Computed values

At the HSE06 level, an interstitially incorporated O2 molecule in underdense amorphous InGaZnO4 (density 5.53 g cm⁻³) (average over sites adjacent to voids) (remark: a learned potential made the glass; not checked against measurements; it may sooner change its charge at most sites; a lower hop is often missed; one hop doesn't show how mobile it is) shows a minimum activation energy for a single O2 diffusion jump in the 0 charge state of 1.62 eV.